Computed values

Crystal  Space group  Case  Theory  Remark  Electron work function [eV]
WMoS2Se2  -  Cl substituting for S (next to 2 Mo and 1 W) in a sheet, 1 in 12  r²SCAN+rVV10  doubtful  3.74
Zr2Al3  Fdd2, no. 43  (100)-oriented surface, 9.6 Å film  DFT (r2SCAN)  -  3.88
WNi3Zn2  P4/mmm, no. 123  (110)-oriented surface, 5.6 Å film  HSE12s  -  4.36
Ba8La  I4/mmm, no. 139  (100)-oriented surface, 19.0 Å film  r²SCAN+SOC  -  2.37